Calculated properties

Sr2FeBiO6 (Fm-3m)
functional: DFT (PBEsol)
remark: not the ground state
maximum local spin moment: 2.453 μ_B

NbAl2 (I4/mmm)
functional: PET-OMAD-S (machine-learned potential)
remark: without LO-TO splitting
ω_max(Γ): 316 1/cm

HfSi5Ge6 (P3m1)
functional: r2SCAN meta-GGA
remark: doubtful: it includes the strain energy of another functional's geometry
ΔE_f: 0.1 eV atom⁻¹

Zn4PtSeTe4 (P4mm)
functional: DFT (PBE)
mean atomic volume: 24 Å³ per atom

SnZnO2 (P4mm), at 4 GPa
functional: PBE+D3(BJ)
mean atomic volume: 14 Å³ per atom

AuSn2Sb2 (C2/c)
functional: DFT (PBE)
mean atomic volume: 27 Å³ per atom

AgBiPCl, 2D sheet
functional: r2SCAN meta-GGA
remark: without LO-TO splitting
ω_max(Γ): 304 1/cm

Ti3Nb2CN4 (R3m), +2% uniaxial strain along [0001], other dimensions held
functional: DFT (PBEsol)
electronic density of states near the Fermi level (within about 0.2 eV): 0.359 states/eV per atom
ΔE vs. the undeformed cell: 5.901 meV atom⁻¹
σ_uniaxial (tensile > 0): 9.807 GPa

HfSn3S2Se6 (P3m1)
functional: DFT-LDA
remark: doubtful: it includes the strain energy of another functional's geometry
ΔE_f: -0.6 eV atom⁻¹

HfSi (Pnma), with the lattice vectors of TiSi
functional: DFT (PBE)
electronic density of states near the Fermi level (within about 0.2 eV): 0.192 states/eV per atom

Mn2HfTiO6 (R3), biaxially strained by +1% in the (0001) plane
functional: HSE06 hybrid DFT
net spin moment: 0.0 μB per atom

TaNbCN (P-6)
functional: DFT (PBE)
ΔE_f: -0.7 eV atom⁻¹

ordered GaAs0.75P0.25 (P-43m)
functional: SevenNet-l3i5 (machine-learned potential)
mean atomic volume: 23 Å³ per atom

InScO3 (P3m1), biaxially strained by +2.4% in the (11-20) plane
functional: vdW-DF-cx
calculated bandgap energy: 2.0 eV

Ag4AsH (R-3m)
functional: DFT-LDA
electronic density of states near the Fermi level (within about 0.2 eV): 0.352 states/eV per atom

Mg2CrPO6 (Cmcm)
functional: PBE+U
a: 7.948 Å
unit-cell parameter b: 12.06 Å
cell length c: 5.250 Å

AlPS4 (I222)
functional: HSE06@PBE
calculated bandgap energy: 3.4 eV

ordered Sc0.5In0.5N (P4/mmm), uniaxially strained by +3.6% along [110]
functional: DFT (PBE)
average transverse strain: -0.944 %

Pb4Cd2Se4TeS (Amm2)
functional: DFT (PBEsol)
calculated bandgap energy: 0.0 eV

As2Te3, sheet
functional: PET-MAD-S 1.6+D3(BJ) (machine-learned potential)
lowest optical phonon frequency at Γ (imaginary shown as negative): 24.08 1/cm

ReMoSe4, 2D sheet
functional: DFT (PBEsol)
electronic density of states near the Fermi level (within about 0.2 eV): 0.427 states/eV per atom

Cd3ZnSe2Te2 (P3m1), -4.5% uniaxial strain along [0001]
functional: DFT (PBEsol)
mean atomic volume: 30 Å³ per atom

In3PSb2 (I-4m2)
functional: DFT (PBE)
lowest optical phonon frequency at Γ (imaginary shown as negative): 35.70 1/cm

CSi3O8 (Cmmm)
functional: PBE0@PBE
calculated smallest direct gap: 4.892 eV